DFT results

Crystal  System  Method  Remark  Surface stress f along the 6.76 Å cell axis (f > 0 for tension) [N/m]  Diagonal component of the surface stress tensor perpendicular to the 6.76 Å lattice vector (tension taken as positive) [N/m]  Absolute shear surface stress along the 6.76 Å lattice vector [N/m]
slab model of the monoclinic ZrO2 (-111) surface (P21/c, free-standing, 5 cation layers)  double-sided H2O adsorption, 4 per side per 44 Å² cell  r2SCAN+rVV10  not checked against measurements  1.17  1.45  0.22